We ran r2SCAN+rVV10 on a surface Ta atom (bonded to 10 Ta, and to Cl of the adsorbate; level with the adsorbate-free surface's top heavy atom; one of 2 alike) beside the adsorbed product of the step AlCl3 → AlCl2* + Cl* on bare (110)-oriented tantalum surface (coverage 0.81 per nm²) (remark: the product may have lower forms) and found that its minimum Ta–Ta bond length is 2.77 angstrom, its upper end of the Ta–Ta bond-length range is 3.48 angstrom and its surface–adsorbate Ta–Cl bond length is 2.54 angstrom.